{"compound": "thermal ALD Ir on Ir(111), pulse sequence IrH(PF3)4 → CH3CH2I → H2", "system": "doses: 10 Pa for 2 s then 100 Pa for 10 s then 100 Pa for 10 s, with 5 s purges", "method": "a mean-field microkinetic model on RPBE//rev-vdW-DF2 (worse than guessing on published processes)", "remark": "this model missed its lab check; no growth of Ir; that may be false, as this functional puts deposition too far uphill", "net growth per cycle (GPC) of Ir at 100 °C [atoms/nm²]": 0.00}